Computed values

With r²SCAN, we obtain for Sc3Pt2Sn3 (space group P-62m) a volume of 20.4 Å³/atom.